Simulation summary

Formula  Space group  System  Theory  Remark  Result  lab value
VSiC2  R3m  -  PET-MAD-S 1.6 (machine-learned potential)  -  lowest optical phonon at the zone centre (negative if imaginary) 204.3 cm⁻¹  -
Ca1 O6 Pb1 Zr2  I-42m, #121  -  MACE-MPA-0 (machine-learned potential)  -  lowest optical phonon at the zone centre (negative if imaginary) -131.8 cm⁻¹  -
Mg1 Sn1  R-3m, #166  -  r2SCAN  -  lowest optical phonon at the zone centre (negative if imaginary) 135.6 cm⁻¹  -
Cd1 Mn1 Se2  R3m, #160  -  PBE  not the ground state  lowest optical phonon at the zone centre (negative if imaginary) 40.13 cm⁻¹  -
Hf1 Se1 Te1  -  nanosheet  PBEsol  -  lowest optical phonon at the zone centre (negative if imaginary) 91.96 cm⁻¹  -
Ag1 Cs1 F2  P4/mmm, #123  -  PBE  -  lowest optical phonon at the zone centre (negative if imaginary) -161.5 cm⁻¹; mean electronic relative permittivity 2.986  -
TaP  I41md  -3% uniaxial strain along [100]  PET-OMAD-S (machine-learned potential)  -  lowest optical phonon at the zone centre (negative if imaginary) 133.8 cm⁻¹  -
CaF2-type NiSi2  -  P = 8 GPa  PBEsol  -  lowest optical phonon at the zone centre (negative if imaginary) 339.2 cm⁻¹  -
C  Fmmm, #69  +2% strain along [100], no Poisson relaxation  optB88-vdW  -  lowest optical phonon at the zone centre (negative if imaginary) 845.8 cm⁻¹  -
Ir2CoPtAl4  Cmmm  -  MACE-MPA-0 (machine-learned potential)  -  lowest optical phonon at the zone centre (negative if imaginary) 85.23 cm⁻¹  -
Al1 C4 Si1 Zr6  P-6m2, #187  -  PET-OMat-S (machine-learned potential)  -  lowest optical phonon at the zone centre (negative if imaginary) 54.92 cm⁻¹  -
rhombohedral KNbO3  R3m, #160  -  PBE  -  lowest optical phonon at the zone centre (negative if imaginary) 173.7 cm⁻¹; mean electronic relative permittivity 5.131; long-wavelength refractive index (mean over directions) 2.265; birefringence (extraordinary less ordinary index) -0.125  KNbO3 (Amm2): electronic permittivity 4.69, refractive index 2.2912 (single crystal, at 600 nm); KNbO3 (orthorhombic, Amm2): size of the birefringence 0.1323 (single crystal, at 1064 nm)
δ′-NbN  P63/mmc  +1.6% biaxial strain in the (0001) plane  MACE-MPA-0 (machine-learned potential)  -  lowest optical phonon at the zone centre (negative if imaginary) 184.3 cm⁻¹  -
Ba1 K2 S2  P-3m1, #164  -  PBEsol  -  lowest optical phonon at the zone centre (negative if imaginary) 81.81 cm⁻¹; mean electronic relative permittivity 3.897; long-wavelength refractive index (mean over directions) 1.974; birefringence (extraordinary less ordinary index) -0.068  -
C11b NbSi2  I4/mmm  -  PBE  -  lowest optical phonon at the zone centre (negative if imaginary) 253.8 cm⁻¹  -
tetragonal PbTiO3  P4mm  +2.4% uniaxial strain along [110]  PBEsol  -  lowest optical phonon at the zone centre (negative if imaginary) 61.22 cm⁻¹; mean electronic relative permittivity 7.440; long-wavelength refractive index (mean over directions) 2.728  unstrained PbTiO3 (P4mm): electronic permittivity 6.25, refractive index 2.668 (ceramic, at 633 nm)